Simulation summary

r²SCAN gives the (103) face of Ga₂FeSe₄ in I4̄ (outermost layer Se, subsurface Fe and, on the other side, outermost layer Se, subsurface Ga) a surface energy averaged over both terminations of 0.51 J m⁻² and a mean tensile surface stress averaged over in-plane directions of 0.4 N/m.